Simulation summary

crystal, symmetry, system, functional, result
yttrium fluoride (YF3), Cmcm, at 300 K, r2SCAN meta-GGA, frequency below which phonons contribute 50% of κL in 100 nm grains 108 cm-1; frequency below which phonons contribute 90% of κL in 100 nm grains 239 cm-1
CdSnSbAs, Cc, at 300 K, r²SCAN+rVV10, percentage ratio of third-order to harmonic forces under classical thermal sampling 19; four-phonon percentage of the total scattering rate of heat-carrying phonons 18; percent of lattice heat conduction due to interband phonon tunneling 2
Zr3As, P42/n, -, DFT (PBEsol), λep 0.48; relative contribution of the three lowest phonon branches to λ 6 %; superconducting Tc 0.93 K; anisotropic Tc 1.0 K; McMillan superconducting critical temperature 1.0 K; Allen–Dynes Tc 1.1 K
Zr3ZnC, Cmcm, -, r2SCAN meta-GGA, "plasma energy ħω_p along a 4.4 eV; ħω_p,b 2.3 eV; plasma energy along the c axis 2.3 eV"